Calculated properties

Compound  Symmetry  System  Method  Remark  Result
Nb2Ru  P-3m1  at 6 GPa  GGA-PBEsol  -  theoretical bandgap energy 0.00 eV
BiCuO4  Cmmm  -1% isotropic strain within the (001) plane  PBEsol+DMFT  -  maximum long-time d-shell magnetic moment in the paramagnetic phase 0.338 μ_B; largest instantaneous d-shell magnetic moment 0.987 μ_B; quasiparticle mass renormalization 1.530
Ga4N3As  P3m1  +3% [1-100] uniaxial strain  HSE  -  theoretical bandgap energy 0.00 eV
V2NbC2  C2/c  -  rev-vdW-DF2  -  density of states N(E) averaged over approximately EF ± 0.2 eV 0.554 states/eV per atom
Sr2PtCu  R3m  -  MACE-MPA-0 (machine-learned potential)  without LO-TO splitting  highest optical phonon frequency at Γ 175 cm⁻¹
Ga2S2Se  I41md  -  GGA-PBEsol  -  frequency of the lowest Γ-point optical mode (negative values denote imaginary frequencies) 51.98 cm⁻¹; isotropic average of the lattice thermal conductivity tensor at 300 K 2.876 W m⁻¹ K⁻¹; lattice thermal conductivity perpendicular to the c axis at 300 K 2.937 W m⁻¹ K⁻¹; lattice thermal conductivity in the c direction at 300 K 2.756 W m⁻¹ K⁻¹; mean phonon thermal conductivity κph at 300 K, excluding phonon-isotope scattering 2.908 W m⁻¹ K⁻¹
Fe4RuIrAl6  I4/mmm  -  GGA-PBEsol  -  density of states N(E) averaged over approximately EF ± 0.4 eV 0.873 states/eV per atom; spin polarisation of the electronic states near the Fermi level -49.99 %; Hill-averaged shear modulus GH 116.5 GPa; Hill-averaged Young's modulus 292.0 GPa; maximum zone-centre phonon frequency ω_max of the modelled cell 380.9 cm⁻¹; largest local magnetic moment (spin contribution) 0.812 μ_B
RuIn3  P42/mnm  +2.4% biaxial strain in the (110) plane  GGA-PBEsol  -  volume per atom 22.8 A^3/atom